DFT results

α-cristobalite germanium dioxide, scandium atom occupying a germanium lattice site, site fraction 1/8 | mBJ | net spin moment of the cell: 1 μB | largest spin moment on one atom: 0.498 μB
Sn2Zn3RhLa3 (P-62m) | PBEsol+DMFT | largest lasting moment of a d shell in the paramagnet: 0.000 μB | largest instantaneous moment of a d shell: 1.152 μB | mass enhancement of the quasiparticles: 1.010